Calculated properties

r2SCAN+rVV10 gives tetragonal BaAgTeF(101) surface [P4/nmm] (Ba termination above AgF) a position of filled surface states above the valence band edge of 0.24 eV, an unoccupied surface-state depth (E$_c$ − E$_{ss}$) of 0.19 eV and a mean of the two principal surface stresses (tension positive) of -0.1 N/m. r2SCAN gives beta-AgCuPO$_4$(102) surface (AgO termination above half a plane of O, half a plane of O, P, Cu, PO and 2 O) a position of filled surface states above the valence band edge of 0.24 eV, an unoccupied surface-state depth (E$_c$ − E$_{ss}$) of 0.33 eV and a mean of the two principal surface stresses (tension positive) of 0.1 N/m. r2SCAN+U gives orthorhombic Mn$_2$SiO$_4$(110) surface [Pnma] (2 O termination above SiO) a position of filled surface states above the valence band edge of 0.79 eV, an unoccupied surface-state depth (E$_c$ − E$_{ss}$) of 0.41 eV and a mean of the two principal surface stresses (tension positive) of -0.1 N/m. r2SCAN+U predicts that monoclinic Fe(SO$_4$)F(10-1) surface [C2/c] (O termination above FeSO$_2$F) has a position of filled surface states above the valence band edge of 0.52 eV and a mean of the two principal surface stresses (tension positive) of 0.7 N/m.